DFT results

| crystal | symmetry | method | result |
|---|---|---|---|
| Ga7MgLa2 | #115 | DFT (r2SCAN) | colour CIELAB (L*) 82; colour CIELAB (a*) 0.00; colour CIELAB (b*) -1; colour CIELAB (C*) 1 |
| In6Se3S2 | R-3m | r2SCAN+rVV10 | volume 25.1 Å³ per atom |
| CeCl2F | #15 | r2SCAN+U | field gradient Vzz (Cl) -5.82 ×10²¹ V/m²; field gradient's asymmetry (Cl) 0.56; quadrupole coupling size (Cl) 11.5 MHz; highest NQR line (Cl) 6.04 MHz; field gradient Vzz (F) 4.90 ×10²¹ V/m²; field gradient's asymmetry (F) 0.34 |
| Cu9Ag | Cmmm | DFT (r2SCAN) | permittivity at 633 nm (ε1) -10; permittivity at 633 nm (ε2) 8.0 |